DFT results

According to ωB97M-V/SMD//B3LYP-D4, the Si–O bond-breaking reaction of HF with the zirconium silicate cluster SiF$_{3}$-OZr(OH)$_{3}$ in water (associative attack at 1 molar etchant, with 3 more water molecules included explicitly) (remark: this method missed its lab check; includes the metal's uptake of water; the metal may hold too few waters; forms with a further bridge, which can be much lower, were left out) has a relative Gibbs energy of intermediate 3 (adduct, 25 °C, separated reactants = 0) of -57.7 kJ mol⁻¹, a ΔG(separated reactants → adduct Int4) at 25 °C of -53.6 kJ mol⁻¹, a Gibbs energy at 25 °C of the fifth transition state, in which the silicon–oxygen bond breaks, measured from the separate reactants of -32.8 kJ mol⁻¹ and a G(product complex) − G(separated reactants) at 25 °C of -52.6 kJ mol⁻¹. According to DFT-PBEsol, the band of the bend of OH bonded to In (mixed with the torsion of OH bonded to Si; the higher in wavenumber of 2 such; one mode per cell) at the reacting site after the step In-O-H* + HfCl4 → In-O-HfCl3* + HCl (earlier: InMe3 binds at O-H and loses Me as CH4, then H2O replaces the grafted group's Me with OH, releasing CH4 (twice)) on α-cristobalite SiO2(101) with 4.9 single silanols per nm² (1.6 nm² cell) (remark: not checked against measurements; another conformer than in r2SCAN+rVV10; the product may have lower forms) has an out-of-plane IR intensity per cell of 0.0 km/mol. According to ωB97M-V/SMD//B3LYP-D4, the aqueous reaction Si(OH)$_{3}$-OSi(NH$_{2}$)$_{3}$ + H2O (Si-O bond cleavage, silicon oxynitride cluster model) (associative reaction in pure water with 3 more waters included explicitly, alternative to the lowest route found) (remark: this method missed its lab check) has a Δ‡G at 25 °C (greatest increase from the reactants or any preceding local minimum) of 81.2 kJ mol⁻¹. At the rev-vdW-DF2 level, TiCl4 adsorbed on Al-terminated γ-TiAl(110) precovered with 8.8 CH3 per nm² (1.37 nm² cell) (remark: this method missed its lab check on clean surfaces; the surface itself rearranges; the layer rearranges into a higher form than its reference, and a lower one may exist; the layer has a lower arrangement that the search missed; the search may have missed a lower arrangement of the layer; may include a further rebuilding of the surface; the layer is metastable) shows an E$_{ads}$ (negative if bound) of -1.24 eV and a ΔE$_{ads}$ relative to the clean surface (positive = weaker adsorption) of 1.21 eV.